## Rh2Cd3In (Fmmm)
DFT-r2SCAN results
D_calc: 8.766 g/cc
mean nearest-neighbour distance: 2.720 Å
unit-cell edge length a: 6.030 Å
lattice parameter b: 8.989 Å
c-axis lattice parameter: 9.197 Å
mean separation ⟨d⟩ between indium and its 4 closest neighbors: 2.706 Å

## Ca2Zn3Al (Cm)
DFT-r2SCAN results
D_calc: 3.971 g/cc
mean nearest-neighbour distance: 2.769 Å
unit-cell edge length a: 10.52 Å
lattice parameter b: 4.491 Å
c-axis lattice parameter: 7.336 Å
β (conventional cell): 132.9 °

## CuGa2AsSe2 (I-4m2)
DFT-r2SCAN results
D_calc: 5.445 g/cc
mean nearest-neighbour distance: 2.419 Å
unit-cell edge length a: 3.966 Å
c-axis lattice parameter: 16.90 Å
average distance from the Se site to its 4 nearest neighbors: 2.431 Å

## Al3InNPAs2 (Amm2)
DFT-r2SCAN results
D_calc: 4.108 g/cc
mean nearest-neighbour distance: 2.231 Å
unit-cell edge length a: 3.842 Å
lattice parameter b: 7.657 Å
c-axis lattice parameter: 10.73 Å
mean nearest-neighbor distance dNN(Al): 2.064 Å

## Zr4P2SeS3 (Pm)
r2SCAN+D3(BJ) results
D_calc: 4.717 g/cc
mean nearest-neighbour distance: 2.588 Å
unit-cell edge length a: 6.383 Å
lattice parameter b: 3.688 Å
c-axis lattice parameter: 9.248 Å
β (conventional cell): 103.3 °

## InSbSe4 (C2/m)
DFT-PBEsol results
D_calc: 6.295 g/cc
mean nearest-neighbour distance: 2.738 Å
unit-cell edge length a: 12.44 Å
lattice parameter b: 3.899 Å
c-axis lattice parameter: 6.803 Å
β (conventional cell): 118.0 °

## Mg2HgPb (Fm-3m)
DFT-r2SCAN results
D_calc: 8.251 g/cc
mean nearest-neighbour distance: 3.101 Å
unit-cell edge length a: 7.162 Å
average distance from the Pb site to its 8 nearest neighbors: 3.101 Å

## Y6ZnAg (I4/mmm)
DFT-r2SCAN results
D_calc: 5.136 g/cc
mean nearest-neighbour distance: 3.228 Å
unit-cell edge length a: 5.061 Å
c-axis lattice parameter: 17.84 Å
mean separation ⟨d⟩ between zinc and its 8 closest neighbors: 3.111 Å
mean separation ⟨d⟩ between silver and its 8 closest neighbors: 3.111 Å

## CsP3 (I4/mcm)
DFT-r2SCAN results
D_calc: 2.458 g/cc
mean nearest-neighbour distance: 2.412 Å
unit-cell edge length a: 8.008 Å
c-axis lattice parameter: 9.518 Å
average distance from the Cs site to its 8 nearest neighbors: 3.802 Å

## Ta2V2Si4SbP3 (I4mm)
DFT-r2SCAN results
D_calc: 7.288 g/cc
mean nearest-neighbour distance: 2.539 Å
unit-cell edge length a: 4.849 Å
c-axis lattice parameter: 15.33 Å
mean separation ⟨d⟩ between antimony and its 4 closest neighbors: 2.686 Å
mean separation ⟨d⟩ between phosphorus and its 4 closest neighbors: 2.616 Å

## Eu2Cu2In (Immm)
DFT-PBEsol results
D_calc: 8.180 g/cc
mean nearest-neighbour distance: 2.760 Å
unit-cell edge length a: 4.414 Å
lattice parameter b: 5.748 Å
c-axis lattice parameter: 8.734 Å
average distance from the Eu site to its 15 nearest neighbors: 3.364 Å

## V2Al3 (P4/m)
DFT-r2SCAN results
D_calc: 4.261 g/cc
mean nearest-neighbour distance: 2.606 Å
unit-cell edge length a: 6.037 Å
c-axis lattice parameter: 3.910 Å
average distance from the V site to its 12 nearest neighbors: 2.724 Å

## Ca3IrAl3Si2 (P-62m)
DFT-r2SCAN results
D_calc: 4.191 g/cc
mean nearest-neighbour distance: 2.770 Å
unit-cell edge length a: 6.885 Å
c-axis lattice parameter: 4.338 Å
average distance from the Ir site to its 9 nearest neighbors: 2.764 Å

## InAl2CNO (R-3m)
DFT-r2SCAN results
D_calc: 5.045 g/cc
mean nearest-neighbour distance: 1.985 Å
unit-cell edge length a: 3.254 Å
c-axis lattice parameter: 45.39 Å
average distance from the In site to its 6 nearest neighbors: 2.318 Å

## KLi2BiS4 (I-42m)
DFT-r2SCAN results
D_calc: 3.268 g/cc
mean nearest-neighbour distance: 2.562 Å
unit-cell edge length a: 6.785 Å
c-axis lattice parameter: 8.614 Å
average distance from the Bi site to its 4 nearest neighbors: 2.454 Å

## MgAs2 (I4_122)
DFT-r2SCAN results
D_calc: 3.994 g/cc
mean nearest-neighbour distance: 2.529 Å
unit-cell edge length a: 7.937 Å
c-axis lattice parameter: 4.597 Å
average distance from the Mg site to its 4 nearest neighbors: 2.666 Å